r2SCAN gives In at the Cu(111)/α-Al2O3(0001) coincidence interface with Al-terminated α-Al2O3 (site of lowest segregation energy, one solute atom per 0.72 nm², near-coincidence match of 13:4 surface cells, in-plane rotation 13.9°, misfit accommodated by straining Al2O3 -4.2% and -4.2%) (remark: an idealized interface, with no sites tried inside the Al2O3) a shortest In-Cu distance from the solute of 2.63 Å, a shortest In-O distance from the solute of 3.30 Å, a shortest In-Al distance from the solute of 3.45 Å, a Bader charge of the In solute of 0.52 e and a Voronoi volume of the In solute of 15.9 Å³.